* pristine TiN(100), tricarbonyl(trimethylenemethane)ruthenium adsorbed on a full inhibitor layer of butanoic acid (bound by nPrCOOH → C4H7O2* + ½ H2; 5.6 per nm²), less one molecule per cell,, 1.78 nm² cell: optB88-vdW//r2SCAN+rVV10 (remark: not checked against measurements; its electronic state is in doubt) non-dissociative adsorption energy (negative if bound) -0.54 eV
* bare W(110) surface, (cyclopentadienyl)tris(dimethylamido)hafnium adsorbed on a full inhibitor layer of (dimethylamino)dimethyl(octyl)silane (bound by SiMe2(nOct)(NMe2) → SiC11H26N* + CH3*; 1.3 per nm²), 1.48 nm² cell, gas at 10 Pa: transition-state theory on rev-vdW-DF2//r2SCAN+rVV10 (remark: not checked against measurements; with estimated vibrations) log10(θ) at adsorption-desorption equilibrium for the intact molecule, 250 °C, reactions ignored -8.2
* bare Cu(111) surface, reaction HfCpCl3 → Hf(C5H5)Cl2* + Cl* (HfCpCl3 = trichloro(cyclopentadienyl)hafnium) at a full inhibitor layer of acetic acid (bound by AcOH → C2H3O2* + ½ H2; 6.7 per nm²), 1.48 nm² cell: r2SCAN+rVV10 (remark: an unconfirmed saddle; the inhibitors move aside, over an unknown barrier) Hf–Cl distance of the forming or breaking bond in the activated complex 3.17 Å, Hf–Cu distance of the forming or breaking bond in the activated complex 3.54 Å, Cl–Cu distance of the forming or breaking bond in the activated complex 2.89 Å
* amorphous HfO2 with 6.7 OH per nm², reaction O-[C6H15Si]* + Hf(NMe2)4 → O-Hf(NMe2)3* + [C6H15Si]NMe2 (Hf(NMe2)4 = tetrakis(dimethylamido)hafnium) at a full inhibitor layer of butyl(dimethylamino)dimethylsilane (bound by SiMe2(nBu)(NMe2) + H* → SiC6H15* + C2H7N; 2.5 per nm²), 1.19 nm² cell, gas at 10 Pa: transition-state theory on r2SCAN+rVV10 (remark: not checked against measurements; from a constrained structure, not a true saddle; one patch of a glass that a learned potential made; the final products' energy is unknown; with estimated vibrations) log10 of the net rate per site in s⁻¹ at 150 °C, ignoring competing reactions -50.8, log10 of the net rate per site in s⁻¹ at 250 °C, ignoring competing reactions -42.5, log10 of the net rate per site in s⁻¹ at 350 °C, ignoring competing reactions -36.9